Q: What does AM05 give for tetragonal CuPN2 (No. 122) ([001] axis strained uniaxially by +1.6%)?
A: The volume is 10 Å³ per atom.

Q: What does optB88-vdW give for Ca2Cu2AsBi (Amm2)?
A: The volume is 23 Å³ per atom.

Q: What does HSE06 give for tetragonal Rb2MoCl4Br2 (No. 139)?
A: The calculated band gap is 1.4 eV.

Q: What does r2SCAN-L give for Pd3AgCu2 (P-3m1) (+3.6% shear strain between [11-20] and [0001])?
A: The density of states within about 0.2 eV of the Fermi level is 0.468 states/eV per atom.

Q: What does LAK give for orthorhombic V2ZrN (No. 65)?
A: The density of states within about 0.2 eV of the Fermi level is 0.913 states/eV per atom and the mean Fermi velocity is 2.171 10⁵ m/s.

Q: What does MACE-MPA-0 (machine-learned potential) give for trigonal CaVZnF6 (No. 149) (remark: without LO-TO splitting)?
A: The highest zone-center phonon is 419 cm⁻¹.

Q: What does PBEsol give for tetragonal KAlS2 (No. 119)?
A: The electron effective mass is 0.41 electron masses.

In the lab, unstrained BeO (P63mc) shows a band gap of 10.59 eV (ground-state structure, not zinc-blende; at Γ).
Q: What does PBEsol give for zinc blende beryllium oxide (ε_biax = -1.5% in the (001) plane)?
A: The calculated smallest direct gap is 7.545 eV.